{"compound": "GaSc2N3", "space_group": "P-3m1, #164", "method": "DFT-PBE", "minimum optical phonon frequency ω_min at the Γ point (imaginary modes negative) [cm⁻¹]": 109.1}